Computed values

AgAuSrSnCl₆ (space group R3)
functional: r2SCAN
remark: doubtful: the cell and its end members may not have kept one structure
energy of mixing ΔE_mix (reference states: Ag₂SrSnCl₆ and Au₂SrSnCl₆, both in space group R3): 1.146 meV atom⁻¹